Simulation summary

- Pb3(BO3)2 (C2/m): optB86b-vdW energy of formation -1.84 eV/atom
- Zn₄TeS₃ (No. 215): HSE06 calculated band gap 2.30 eV
- BaCrF₅ (No. 19): r²SCAN+rVV10 density 4.97 g/cm³, energy above competing phases -87 meV/atom, cohesive energy 5.17 eV/atom
- InAlBi₂ (No. 122), neutral Bi-site vacancy, Bi-rich: r²SCAN+rVV10 defect formation energy 2.46 eV